DFT results

VMo₂ (Cmcm) was studied in r2SCAN, where its elastic constant (C11) equals 447 GPa, its elastic constant (C12) equals 147 GPa, its elastic constant (C13) equals 152 GPa, its elastic constant (C22) equals 366 GPa, its elastic constant (C23) equals 223 GPa and its elastic constant (C33) equals 381 GPa.
Within r2SCAN, V₃Rh₃Ir₂ (Immm) is found to have a net moment of 0.23 μB/atom.
Within r2SCAN, SrMgAu (Pnma) is found to have a shear modulus of 17.5 GPa, a Young's modulus of 46.4 GPa, a Poisson ratio of 0.32, a density of 6.50 g/cm³, a hydrostatic bulk modulus of 43.5 GPa and a universal anisotropy index of 0.69.
CaCd₂ZnO₄ (P2/m) was studied in r2SCAN shifted to the HSE06 gap, where its refractive index at 589 nm (at 11° from a) equals 2.21, its refractive index at 589 nm (along b) equals 2.23 and its refractive index at 589 nm (at 30° from c) equals 2.23.
Within r2SCAN+rVV10, Al₂Se₂S (Imm2) is found to have an electron density of states mass of 0.43 m_e, an effective density of conduction states at 300 K of 7.1e+18 per cm³, a distance to the next conduction band of 0.87 eV, a hole mass of 1.2 m_e, a hole density of states mass of 2.0 m_e and an effective density of valence states at 300 K of 6.9e+19 per cm³.
Within r2SCAN, Ca3Al2(SeO3)6 (R-3c) is found to have an energy of formation of -1.90 eV/atom.
C₁₃H₈Br₂ClNO (P1̄) was studied in r2SCAN+rVV10, where its nearest neighbours (H–O) equals 1.03 Å, its nearest neighbours (C–H) equals 1.08 Å, its nearest neighbours (C–N) equals 1.29 Å, its nearest neighbours (C–O) equals 1.33 Å, its nearest neighbours (C–C) equals 1.38 Å and its nearest neighbours (C–Cl) equals 1.74 Å.
Within r2SCAN+rVV10, Tl₃MnSn₂Se₆ (C2/m) is found to have a sizes of spin moments (with spin-orbit coupling, Mn) of 4.32 μB.
BaCrS₃ (P6₃/mmc) was studied in r2SCAN, where its electrons per atom (filled shells, Ba 5p) equals 6.0, its band centre from the Fermi level (filled shells, Ba 5p) equals -12.51 eV, its electrons per atom (filled shells, Cr 3d) equals 4.8, its band centre from the Fermi level (filled shells, Cr 3d) equals -2.45 eV, its electrons per atom (filled shells, S 3p) equals 4.8 and its band centre from the Fermi level (filled shells, S 3p) equals -2.40 eV.
Within r2SCAN, Zr₃NbC₂N₂ (R3̄m) is found to have a mean Bader basin volume (Zr) of 11.3 Å³, a mean Bader basin volume (Nb) of 11.3 Å³, a mean Bader basin volume (C) of 12.9 Å³ and a mean Bader basin volume (N) of 12.9 Å³.
Within HSE06, RbLi₂Sb (Pmmn) is found to have a calculated least direct gap of 1.41 eV, a calculated band gap with spin-orbit coupling of 1.35 eV and a calculated least direct gap with spin-orbit coupling of 1.35 eV.
Within r2SCAN shifted to the HSE06 gap, RbNa2LiH4 (Cmcm) is found to have an onset of direct absorption at 1 per μm of 4.86 eV, a calculated onset above band gap of 0.15 eV, an onset of direct absorption at 10 per μm of 5.39 eV, a direct absorption at 589 nm of 0.00 per μm and an efficiency of an ideal solar cell 0.5 μm thick by direct absorption of 0.0 %.